rhombohedral RhLiNa2Cl6 (space group R3), -0.8% uniaxial strain along [0001]
functional: DFT (PBEsol)
static dielectric constant ε0: 5.8

CdMg3ZnS2Te3 (space group Cm), -2.4% biaxial strain in the (001) plane, other dimensions held
functional: DFT (r2SCAN)
static dielectric constant ε0: 8.2